Simulation summary

At the DFT (PBE) level, Al3As2Sb (P3m1) shows a calculated direct gap E<sub>g</sub>,dir of 0.576 eV.

At the r2SCAN meta-GGA level, the (10-11) facet of rhombohedral OsPt<sub>4</sub> (R-3m) (7.1 Å thick layer) (remark: doubtful: it includes the strain energy of another functional's geometry) shows a surface energy per unit area of 2.12 J/m².

According to DFT (PBEsol), a sheet of Bi2BrI2Cl3 (remark: doubtful) has an ionisation energy of 7.06 eV.

At the DFT (PBE) level, the (1 1 0) facet of zincblende aluminum arsenide (12.2 Å thick layer) shows an average nearest-neighbor distance ⟨d<sub>NN</sub>⟩ of 2.465 Å, a film thickness t from the outermost nuclear positions of 10.61 Å and a shortest interatomic distance of 2.448 Å.

As measured, NiTiO3 (R-3) has a = 5.044, c = 13.819 Å (ilmenite) and a density of 5.097 g/cm³. At the DFT (PBEsol) level, ilmenite NiTiO3 (R-3) shows a unit-cell edge length a of 5.005 Å, a lattice parameter c of 13.55 Å, a mass per unit volume of 5.238 g/cm3, an average nearest-neighbor distance ⟨d<sub>NN</sub>⟩ of 1.903 Å and a shortest interatomic distance of 1.875 Å.

At the WC level, Na4TiSnO6 (C2) (remark: doubtful: it includes the strain energy of another functional's geometry) shows a heat of formation of -2.14 eV atom⁻¹.

According to DFT (PBE), the (11-20) facet of silver subfluoride (Ag<sub>2</sub>F) (6.1 Å thick layer) has a surface energy per unit area of 0.59 J/m².

According to DFT (PBEsol), neutral gallium on the selenium site (3-fold site) in lacunar spinel GaTa<sub>4</sub>Se<sub>8</sub> (26-atom supercell, elemental reference states) has a defect formation energy of 2.85 eV.